Calculated properties

Compound	Symmetry	Functional	Result
SrRuO3	R-3c	PBEsol	majority-spin plasma energy 0.70 eV; majority-spin density of states at the Fermi level 0.094 per eV per atom; electron-phonon coupling strength in the majority-spin channel 0.18; transport EPC parameter in the majority spin channel 0.17; ħω_p (minority spin) 2.8 eV; minority-spin electronic density of states N_↓(E_F) 0.24 per eV per atom
YbPb	P4/mmm	r2SCAN	plasma frequency along the a axis 5.7 eV; ħω_p,c 3.1 eV